Calculated properties

reaction C2* → 2 C* on Si-terminated tetragonal WSi2(112); r2SCAN+rVV10//rev-vdW-DF2 (remark: the same calculation in rev-vdW-DF2 missed its lab check; the surface itself rearranges); activation barrier from the adsorbed reactant: 1.99 eV
elementary step CH$_{2}$CHC* + * → CH$_{2}$CC* + H* on Al$_{3}$Ti(110) with Al termination; RPBE//rev-vdW-DF2; activation barrier from the adsorbed reactant: 1.23 eV
CH$_{3}$C(a) → CH$_{2}$C(a) + H(a) on the Cu(111) facet; RPBE//rev-vdW-DF2; activation barrier from the adsorbed reactant: 1.36 eV
the reaction HN(CH3)2* → N(CH3)2* + H* on Al/Ir-terminated IrAl(110); rev-vdW-DF2 (remark: this method missed its lab check); activation barrier from the adsorbed reactant: 0.93 eV; energy of the transition state relative to the gas-phase reactant: -0.26 eV
splitting of cyclo[CH(SiH)CHCHCHCH] into cyclo[CH(Si)CHCHCHCH] and atomic hydrogen on silicon-terminated PtSi(011) (all species adsorbed, axes b < a < c); optB88-vdW//rev-vdW-DF2 (remark: the same calculation in rev-vdW-DF2 missed its lab check); activation barrier from the adsorbed reactant: 0.63 eV
IrH(PF$_{3}$)$_{2}$(ads) → Ir(PF$_{3}$)$_{2}$(ads) + H(ads) on Si-terminated IrSi(011) (axes b < a < c); optB88-vdW//rev-vdW-DF2 (remark: the same calculation in rev-vdW-DF2 missed its lab check); activation barrier from the adsorbed reactant: 0.42 eV
elementary step cyclo[CH$_{2}$CH$_{2}$CHCHCH$_{2}$CHCHCH]* ⟶ cyclo[CH$_{2}$CHCHCHCH$_{2}$CHCHCH]* + H* on the Al-terminated (001) facet of θ-phase CuAl$_{2}$; optB88-vdW//rev-vdW-DF2 (remark: the same calculation in rev-vdW-DF2 missed its lab check); activation barrier from the adsorbed reactant: 1.17 eV
the reaction HCOOH* → HCOO* + H* on Mo(110) precovered with 5.3 Cl per nm², 1.12 nm² cell; r2SCAN+rVV10//rev-vdW-DF2 (remark: the same calculation in rev-vdW-DF2 missed its lab check on clean surfaces' barriers; the layer rearranges into a higher form than its reference, and a lower one may exist; the barrier may be too high, as the path starts above the reactants' lowest state); activation barrier from the adsorbed reactant: 0.70 eV; reverse activation barrier from the separately adsorbed products: 2.07 eV
the reaction (CH3)3CNH2* → (CH3)3CNH* + H* on Mo/N-terminated β-Mo2N(001); r2SCAN+rVV10//rev-vdW-DF2 (remark: the same calculation in rev-vdW-DF2 missed its lab check); activation barrier from the adsorbed reactant: 1.08 eV; energy of the transition state relative to the gas-phase reactant: -0.67 eV
splitting of surface-bound SiClOCH(CH$_{2}$N(CH$_{3}$)$_{2}$)(CH$_{3}$) into surface-bound SiOCH(CH$_{2}$N(CH$_{3}$)$_{2}$)(CH$_{3}$) and one chlorine adatom on the NiSi(111) face terminated by both nickel and silicon; optB88-vdW//rev-vdW-DF2 (remark: the same calculation in rev-vdW-DF2 missed its lab check); activation barrier from the adsorbed reactant: 0.53 eV
dissociation of Rh(CH$_{3}$C(O)CC(CH$_{3}$)O)(CO)$_{2}$* into Rh(CO)$_{2}$* and CH$_{3}$C(O)CC(CH$_{3}$)O* on Al/Rh-terminated RhAl(110); optB88-vdW//rev-vdW-DF2 (remark: the same calculation in rev-vdW-DF2 missed its lab check); activation barrier from the adsorbed reactant: 0.04 eV
elementary step Ir(CH$_{2}$CHCH$_{2}$)(CO)$_{2}$* + * → Ir(CO)$_{2}$* + CH$_{2}$CHCH$_{2}$* on Ir(111); RPBE//rev-vdW-DF2; activation barrier from the adsorbed reactant: 1.04 eV